compound, symmetry, functional, remark, electron band mass [m_e]
Cd4AsPAt2, #82, LDA, -, 0.04
CdMgK2Sb2, #115, r2SCAN, -, 0.16
PtAgRbF6, #149, rev-vdW-DF2, doubtful, 5.05
AgSr2As, #166, PBEsol, -, 0.22
Ba3Zn3SbAs2H3, R3, HSEsol, -, 0.19
ScKSeTe, #160, PBEsol, -, 0.59
Al5AsSb4, #160, PBEsol, -, 0.11
AgMgAsO4, #63, LDA, -, 0.32